DFT results

When interstitial H in RuGe2 (C2/m) is calculated with r²SCAN (remark: in a cell of 18 atoms), the binding energy of an extra hydrogen atom to the host lattice is -0.91 eV and the volume change on inserting one H atom is 4.9 Å³.